{"compound": "monoclinic Ba3Pb(SO4)4", "space_group": "Pm", "method": "r2SCAN shifted to the HSE06 gap", "lowest photon energy with direct absorption coefficient α_dir ≥ 1 μm⁻¹ [eV]": 6.60, "computed absorption edge offset above E_g [eV]": 0.02, "lowest photon energy with direct absorption coefficient α_dir ≥ 10 μm⁻¹ [eV]": 6.98, "absorption coefficient at 589 nm from direct transitions [per μm]": 0.00, "ideal solar conversion efficiency of a 0.5 micron thick PV cell without phonon-assisted absorption [%]": 0.0}
{"compound": "Ba2OS", "space_group": "Cmc21", "method": "r2SCAN+rVV10 shifted to the HSE06 gap", "lowest photon energy with direct absorption coefficient α_dir ≥ 1 μm⁻¹ [eV]": 3.55, "computed absorption edge offset above E_g [eV]": 0.28, "lowest photon energy with direct absorption coefficient α_dir ≥ 10 μm⁻¹ [eV]": 4.01, "absorption coefficient at 589 nm from direct transitions [per μm]": 0.00, "ideal solar conversion efficiency of a 0.5 micron thick PV cell without phonon-assisted absorption [%]": 1.1}
{"compound": "tetragonal Ba3MnO5", "space_group": "I4/mcm", "method": "r2SCAN+U shifted to the HSE06 gap", "lowest photon energy with direct absorption coefficient α_dir ≥ 1 μm⁻¹ [eV]": 2.79, "computed absorption edge offset above E_g [eV]": 0.03, "lowest photon energy with direct absorption coefficient α_dir ≥ 10 μm⁻¹ [eV]": 3.81, "absorption coefficient at 589 nm from direct transitions [per μm]": 0.00, "ideal solar conversion efficiency of a 0.5 micron thick PV cell without phonon-assisted absorption [%]": 6.8}
{"compound": "α-Na2PtO3", "space_group": "C2/c", "method": "r2SCAN shifted to the HSE06 gap", "lowest photon energy with direct absorption coefficient α_dir ≥ 1 μm⁻¹ [eV]": 3.44, "computed absorption edge offset above E_g [eV]": 0.23, "lowest photon energy with direct absorption coefficient α_dir ≥ 10 μm⁻¹ [eV]": 3.65, "absorption coefficient at 589 nm from direct transitions [per μm]": 0.00, "ideal solar conversion efficiency of a 0.5 micron thick PV cell without phonon-assisted absorption [%]": 1.5}
{"compound": "hexagonal SrAs2O6", "space_group": "P63/mcm", "method": "r2SCAN shifted to the HSE06 gap", "lowest photon energy with direct absorption coefficient α_dir ≥ 1 μm⁻¹ [eV]": 6.04, "computed absorption edge offset above E_g [eV]": 0.47, "lowest photon energy with direct absorption coefficient α_dir ≥ 10 μm⁻¹ [eV]": 6.47, "absorption coefficient at 589 nm from direct transitions [per μm]": 0.00, "ideal solar conversion efficiency of a 0.5 micron thick PV cell without phonon-assisted absorption [%]": 0.0}
{"compound": "NaCoZr2F11", "space_group": "C2/m", "method": "r2SCAN+U shifted to the HSE06 gap", "lowest photon energy with direct absorption coefficient α_dir ≥ 1 μm⁻¹ [eV]": 5.84, "computed absorption edge offset above E_g [eV]": 0.68, "lowest photon energy with direct absorption coefficient α_dir ≥ 10 μm⁻¹ [eV]": 8.60, "absorption coefficient at 589 nm from direct transitions [per μm]": 0.00, "ideal solar conversion efficiency of a 0.5 micron thick PV cell without phonon-assisted absorption [%]": 0.0}
{"compound": "tetragonal K2CdBr2F2", "space_group": "I4/mmm", "method": "r2SCAN+rVV10 shifted to the HSE06 gap", "lowest photon energy with direct absorption coefficient α_dir ≥ 1 μm⁻¹ [eV]": 4.81, "computed absorption edge offset above E_g [eV]": 0.11, "lowest photon energy with direct absorption coefficient α_dir ≥ 10 μm⁻¹ [eV]": 5.81, "absorption coefficient at 589 nm from direct transitions [per μm]": 0.00, "ideal solar conversion efficiency of a 0.5 micron thick PV cell without phonon-assisted absorption [%]": 0.0}
{"compound": "monoclinic Li6B4O9", "space_group": "P21/c", "method": "r2SCAN shifted to the HSE06 gap", "lowest photon energy with direct absorption coefficient α_dir ≥ 1 μm⁻¹ [eV]": 7.34, "computed absorption edge offset above E_g [eV]": 0.46, "lowest photon energy with direct absorption coefficient α_dir ≥ 10 μm⁻¹ [eV]": 8.42, "absorption coefficient at 589 nm from direct transitions [per μm]": 0.00, "ideal solar conversion efficiency of a 0.5 micron thick PV cell without phonon-assisted absorption [%]": 0.0}